Task: estimate the r²SCAN result for Sc3C4 (space group P2/c).
Answer: magnetization M 0.0 μB per atom

Task: estimate the r²SCAN result for ZrBe2O4 (space group Pba2).
Answer: magnetization M 0.0 μB per atom

Task: estimate the r²SCAN result for Sr3Ta2O8 (space group I41/a).
Answer: magnetization M 0.0 μB per atom

Q: What does r²SCAN give for Cu7Ag (space group Fm-3m)?
A: The magnetization M is 0.0 μB per atom.